MGGAC run on RaCd₂P₂ in P-3m1, #164 finished: hole conductivity effective mass (directional harmonic mean) = 0.260 m_e
SevenNet-l3i5 (machine-learned potential) run on Ag₂AlGaS₄ in I-4, #82 finished: V/N = 21.9 Å3/atom